NaLiGa2Si4O12 (C2) | DFT-r2SCAN | average Bader charge of Na: 0.89 e | average Bader charge of Li: 0.92 e | average Bader charge of Ga: 2.07 e | average Bader charge of Si: 3.34 e | average Bader charge of O: -1.61 e
La2Cu4InGe3 (P-4m2) | DFT-r2SCAN | real part of the dielectric function at 633 nm: 2.7 | imaginary part of the relative permittivity at 633 nm: 19
Sr2Pd3Sn4Bi (P-4m2) | DFT-r2SCAN | cell volume per atom: 25.2 Å³/atom
Au2Sn (Pnma) | DFT-r2SCAN | width of the energy range where the principal components of Re ε differ in sign: 0.00 eV | average imaginary part of the interband relative permittivity (800–2500 nm): 61